formula	symmetry	functional	result
montroydite (HgO)	Pnma, #62	r2SCANh	clamped-ion dielectric permittivity ε(∞) 5.02; frequency of the softest optical mode at the Brillouin-zone center 37 cm^-1; ω$_{max}$(Γ) with LO–TO splitting 694 cm^-1
ZnGa3ON3	Pmn21	r²SCAN	clamped-ion dielectric permittivity ε(∞) 5.13; frequency of the softest optical mode at the Brillouin-zone center 88 cm^-1; ω$_{max}$(Γ) with LO–TO splitting 727 cm^-1; mean wavenumber of the polar vibrational modes 473 cm^-1